First-principles data

[DFT-r2SCAN] eta-Fe5Si3: ΔH_f = -0.24 eV per atom [experiment: formation enthalpy = -245 kJ/mol (298 K)]
[r²SCAN+U] CoF2 [P-3m1, No. 164] (remark: the magnetic order is undecided): net magnetization = 1.00 μ_B/atom
[r²SCAN+rVV10] AgPbI3 [P21/m]: ΔH_f = -0.54 eV per atom
[DFT-r2SCAN] LuB [Fm-3m, No. 225], spin polarization neglected: ΔH_f = 0.19 eV per atom
[DFT-r2SCAN] half-Heusler ZrPdPb: atomic volume = 22.2 A^3/atom
[DFT-HSE06] Li2SrGeO4 [I-42m, No. 121]: net magnetization = 0.00 μ_B/atom
[DFT-r2SCAN] CsMgAsO4 [P21/c, No. 14]: ΔH_f = -2.14 eV per atom
[r²SCAN+U] BaCo3O4 [P2/m, No. 10]: atomic volume = 12.3 A^3/atom